DFT results

Crystal	Space group	System	Theory	Remark	Result
Ba2ZnSn	Imm2	-	r2SCAN+SOC	doubtful	density of states within about 0.2 eV of the Fermi level 0.729 states/eV per atom
P2O2Te	I4/mmm	-	r2SCAN meta-GGA	-	calculated band gap 0.00 eV
C2Sb2O6S2	C2/c	under an applied pressure of 6 GPa	optB88-vdW	doubtful	electron effective mass 1.16 m_e
RhCu6	R-3m	-	r2SCAN meta-GGA	-	lattice constant a 4.068 Å; lattice constant c 17.48 Å; density 9.629 g/cm³; mean distance to the nearest neighbour 2.435 Å
In7NAs6	R3m	-	r2SCAN meta-GGA	-	volume 26.6 Å³/atom
W3SSe5	Cm	-	GFN1-xTB (tight binding)	doubtful: it relaxed to a cell whose proportions differ from the given one's by over 8%	hole mass (harmonic mean over directions) 0.696 m_e
LiPt4Ni2Pd2	Imm2	-	r2SCAN+rVV10	-	calculated band gap 0.00 eV
In2Se	Fmm2	under an applied pressure of 6 GPa	DFT-LDA	-	density of states within about 0.2 eV of the Fermi level 0.289 states/eV per atom; mean Fermi velocity 10.95 10⁵ m/s
MgRu2P	Cmcm	-	PBEsol+DMFT	-	largest lasting moment of a d shell in the paramagnet 0.116 μB; largest instantaneous moment of a d shell 1.406 μB; mass enhancement of the quasiparticles 1.215
Cd2ZnSSe2	Cmc21	ε_[100] = +2.4%, uniaxial	r2SCAN meta-GGA	-	electron effective mass 0.13 m_e
Cu4AuIn	C2/m	-	vdW-DF-C09	-	density of states within about 0.2 eV of the Fermi level 0.297 states/eV per atom
Ni2S3	R-3	-	DFT (PBEsol)	-	elastic constant C33 95.80 GPa; elastic constant C44 32.23 GPa; Poisson's ratio (Hill average) 0.309; longitudinal speed of sound in a polycrystal 5.421 km/s; transverse speed of sound in a polycrystal 2.852 km/s; elastic Debye temperature 390.1 K
La2CI2	P-3m1	-	HSE06+D3(BJ)	-	calculated smallest direct gap 0.885 eV; hole mass (harmonic mean over directions) 1.496 m_e
C12H12S4	P21/c	-	r2SCAN+D4	-	electron effective mass 2.91 m_e
HfPt4Te10	C2/m	under an applied pressure of 3 GPa	v2-sregTM	-	density of states within about 0.4 eV of the Fermi level 0.365 states/eV per atom
CuCNSe	P63mc	-	SCAN+rVV10	-	onset of strong absorption (10 per μm) 3.396 eV; reflectance at 589 nm 17.81 %; refractive index at 589 nm 2.460; extinction coefficient at 589 nm 0.005; refractive index at 193 nm 1.764; extinction coefficient at 193 nm 0.728
NaGaTe2	P-4m2	+1% biaxial strain in the (001) plane	vdW-DF-C09	-	volume 34.5 Å³/atom
Na2AgAuTe2	P-6m2	-	PET-OMat-S (machine-learned potential)	-	bulk modulus 29 GPa
Mn3CoMoGe3	P6322	-	MACE-MPA-0 (machine-learned potential)	without LO-TO splitting	highest zone-center phonon 280 cm-1
KSbTe2	R3m	-	PET-OMat-S (machine-learned potential)	-	shear modulus (Hill average) 12.22 GPa; Young's modulus (Hill average) 31.54 GPa; elastic constant C11 42.43 GPa; elastic constant C12 17.13 GPa; elastic constant C13 17.10 GPa; elastic constant C33 38.83 GPa
Zr3Pt	Cmcm	-	r2SCAN meta-GGA	-	bulk modulus 112 GPa
CeCoAs2	P4/nmm	-	DFT (PBEsol)	-	magnetic moment 0.13 μB/atom
Cd2HgZnSe4	Ima2	-	PET-OMat-S (machine-learned potential)	-	bulk modulus 46 GPa
PtTa2O6	P42/mnm	-	PET-OMat-S (machine-learned potential)	-	lowest optical phonon at the zone centre (negative if imaginary) 54.84 cm⁻¹
Cu2HgSiSSe3	Cm	-	HSE06 hybrid DFT	-	volume 21.9 Å³/atom
TiCoGe	P63/mmc	-	TM	-	volume 13.1 Å³/atom
Ti2CoPt2Si4	P-3m1	-	r2SCAN meta-GGA	-	density 7.793 g/cm³; mean distance to the nearest neighbour 2.417 Å; lattice constant a 4.052 Å; lattice constant c 9.850 Å; mean distance from the Pt site to its 8 nearest neighbours 2.507 Å
ordered Mg0.25Hg0.5Zn0.25Se	Ama2	-	DFT-LDA	doubtful: it includes the strain energy of another functional's geometry	formation energy -0.54 eV/atom
CdMnS2	Cm	-0.5% isotropic strain within the (100) plane	DFT (PBEsol)	-	magnetic moment 0.00 μB/atom
RuInF6	R-3m	-	PBEsol+DMFT	not the ground state	calculated band gap 0.75 eV
ordered Mg0.75Zn0.25Se0.75Te0.25	Pmm2	-	MACE-MPA-0 (machine-learned potential)	-	formation energy -1.04 eV/atom
Mg4CdHgSe6	P1	-	B3LYP	-	calculated smallest direct gap 2.680 eV